| compound | space group | theory | calculated absorption onset energy minus bandgap [eV] | absorption threshold for vertical transitions at α = 10 μm⁻¹ [eV] | direct contribution to the absorption coefficient at 589 nm [per μm] | ideal solar cell efficiency η (thickness L = 0.5 μm, direct absorption) [%] |
|---|---|---|---|---|---|---|
| C8H10MnN12 | P-1 | r2SCAN+rVV10 shifted to the HSE06 gap | 1.02 | 4.38 | 0.00 | 1.6 |
| LaCaSbTe | R3m | r2SCAN+rVV10 shifted to the HSE06 gap | 0.71 | 1.73 | 20 | 13.1 |
| marcasite-type RuAs2 | Pnnm | r2SCAN shifted to the HSE06 gap | 0.61 | 1.93 | 25 | 15.8 |
| AlCuSrSe3 | P21/m | r2SCAN shifted to the HSE06 gap | 0.05 | 3.21 | 0.87 | 21.0 |
| Ag2BeSnS4 | I-4 | r2SCAN shifted to the HSE06 gap | 0.10 | 2.96 | 0.49 | 18.2 |
| In2TlIO8 | Cmmm | r2SCAN shifted to the HSE06 gap | 1.04 | 3.62 | 0.010 | 5.6 |
| ScTl2IO8 | Cmmm | r2SCAN shifted to the HSE06 gap | 0.63 | 3.58 | 0.00 | 11.3 |
| niobium pyrophosphate | P21 | r2SCAN shifted to the HSE06 gap | 0.07 | 2.31 | 4.5 | 16.5 |
| Sn4GeSe6 | Cc | r2SCAN+rVV10 shifted to the HSE06 gap | 0.12 | 1.81 | 28 | 29.1 |
| FeTlTeO6 | P-31c | r2SCAN+U shifted to the HSE06 gap | 0.77 | 3.41 | 0.075 | 8.1 |
| NbFeRbS3 | P21/m | r2SCAN shifted to the HSE06 gap | 0.14 | 0.89 | 23 | 18.7 |
| Ga3AlP4 | I-42m | r2SCAN shifted to the HSE06 gap | 0.92 | 3.57 | 0.00 | 6.0 |